Simulation summary

We ran r²SCAN+rVV10 on the reaction Si2Cl6(g) → Si2Cl5* + Cl* (dissociative adsorption; the two halves go to facing atoms of two dimer rows) at whichever two nearby dimer atoms give the lowest path (bare Ge and bare Ge) on bare Ge(001)-2×1 surface (2.56 nm² cell) and found that its length of the new Si-Ge bond in the product is 2.37 Å and its length of the new Cl-Ge bond in the product is 2.21 Å.